{"compound": "CdI2 (cadmium diiodide)", "system": "two-dimensional (2D) nanosheet", "method": "DFT-LDA", "electron affinity χ [eV]": 4.2}